crystal & symmetry & system & method & calculated band gap [eV] \\
\hline
AgAl₄ & #187 & +1% biaxial strain in the (11-20) plane & revPBE & 0.0 \\
PbZnNCl & #156 & +3% biaxial strain in the (0001) plane, other dimensions held & HSE06@PBE & 2.0 \\